Computed values

Formula	System	Theory	Remark	net growth per cycle of platinum at a deposition temperature of 200 °C [atoms/nm²]	net growth per cycle of silicon at a deposition temperature of 200 °C [atoms/nm²]
thermal ALD of PtSi on Si-terminated PtSi(011) (axes b < a < c) from Pt(PF3)4, then Si3H8	doses: 10 Pa for 2 s then 100 Pa for 10 s, with 5 s purges	a mean-field microkinetic model on rev-vdW-DF2 (worse than guessing on published processes)	this model missed its lab check; growth from the precursor alone may be false; its growth probably isn't truly self-limited; saturation is unsure, as dense layers rebuild the surface; no growth of PtSi; that may be false, as this functional puts deposition too far uphill	0.095	0.095